Computed values

We ran r²SCAN-D4//ωB97X-D3(BJ) on gaseous Mo(NH2)2Cl2 and found that its singlet–triplet gap (ES − ET) is 29.0 kJ mol⁻¹.
When gaseous Ni(OOH)Cp is calculated with PW6B95-D3(BJ)//ωB97X-D3(BJ) (remark: the singlet is spin-contaminated, so the true gap may be twice this), the singlet–triplet gap (ES − ET) is 27.3 kJ mol⁻¹.